pristine Mo(110), reaction Mo(cht)(CO)3 → Mo(cht)(CO)2* + CO* (Mo(cht)(CO)3 = tricarbonyl(cycloheptatriene)molybdenum) at a full inhibitor layer of bis(dimethylamino)dimethylsilane (bound by SiMe2(NMe2)2 → SiC6H17N2* + ½ H2; 2.0 per nm²), 1.54 nm² supercell | optB88-vdW//r2SCAN+rVV10 (remark: not checked against measurements; the inhibitors move aside, over an unknown barrier) | final-state energy with products adsorbed, relative to reactants at infinite separation -2.65 eV
CH3C(C)CH* + O* → CH3C(C)C* + OH* step on the (0001) surface of Ru | rev-vdW-DF2 (remark: not checked against measurements) | ΔE_rxn (species adsorbed separately) 0.80 eV